Within r2SCAN, cubic Hf3 In1 [Pm-3m, no. 221] is found to have a colour CIELAB (L*) of 81, a colour CIELAB (a*) of 4, a colour CIELAB (b*) of 5 and a colour CIELAB (C*) of 6.
Within r2SCAN, tetragonal Al4 Ga1 Pt3 Y2 [P-4m2, no. 115] is found to have a colour CIELAB (L*) of 79, a colour CIELAB (a*) of 4, a colour CIELAB (b*) of 10 and a colour CIELAB (C*) of 11.
Ni6Zn5Al [P2/m] was studied in r2SCAN, where its colour CIELAB (L*) equals 80, its colour CIELAB (a*) equals 1, its colour CIELAB (b*) equals 14 and its colour CIELAB (C*) equals 14.
Within r2SCAN, monoclinic Au1 In2 [C2/m, no. 12] is found to have a colour CIELAB (L*) of 89, a colour CIELAB (a*) of -1, a colour CIELAB (b*) of -2 and a colour CIELAB (C*) of 2.
rhombohedral Ag1 O3 Pt1 [R-3, no. 148] was studied in r2SCAN, where its colour CIELAB (L*) equals 51, its colour CIELAB (a*) equals -4, its colour CIELAB (b*) equals -15 and its colour CIELAB (C*) equals 16.
Hf4ZrGa [C2/m] was studied in r2SCAN, where its colour CIELAB (L*) equals 80, its colour CIELAB (a*) equals 1, its colour CIELAB (b*) equals 5 and its colour CIELAB (C*) equals 5.
Within r²SCAN+rVV10, rock salt EuTe is found to have a colour CIELAB (L*) of 53, a colour CIELAB (a*) of 2, a colour CIELAB (b*) of -8 and a colour CIELAB (C*) of 9.
orthorhombic Ni1 Te2 Zr1 [Cmce, no. 64] was studied in r²SCAN+rVV10, where its colour CIELAB (L*) equals 66, its colour CIELAB (a*) equals 4, its colour CIELAB (b*) equals -1 and its colour CIELAB (C*) equals 4.